- As2Ge3Sn4Te7 in Cm: r2SCAN+rVV10 ΔHf -0.11 eV per atom
- F12Fe3Ni2 in C2/m: r2SCAN+U ΔHf -2.44 eV per atom
- Bi2O5Te in Cm: r2SCANh ΔHf -1.16 eV per atom
- Ca2Gd in P-3m1: PBE ΔHf 0.10 eV per atom
- Hf2Mo3Os in P6_3/mmc: r2SCAN ΔHf -0.27 eV per atom
- Ca4S2SeTe in R-3m: r2SCAN ΔHf -2.26 eV per atom
- LiBe(SO4)F in Cc: r2SCAN ΔHf -2.26 eV per atom
- F3NaPb in R3c: r2SCAN ΔHf -2.70 eV per atom
- B2 RhZr: r2SCAN ΔHf -0.79 eV per atom
- AuCd in P6_3/mmc: r2SCAN ΔHf -0.12 eV per atom; vs experiment: AuCd (phase not stated): formation enthalpy -9.28 kcal/mol (298.15 K)
- CsO6SbTe in P312: r2SCAN ΔHf -1.49 eV per atom
- LuNbO4 in I41/amd: r2SCAN ΔHf -3.29 eV per atom
- B2Mn2W in Amm2: r2SCAN ΔHf -0.33 eV per atom
- AsCsO6Te in P312: r2SCAN+rVV10 ΔHf -1.46 eV per atom
- Ni4O19Rb11Te3 in P1: r2SCAN+U ΔHf -1.45 eV per atom
- Cl2MoO in C2/m: r2SCAN+rVV10 ΔHf -1.57 eV per atom; vs experiment: formation enthalpy -126 kcal/mol, or -1.37 eV/atom (298 K)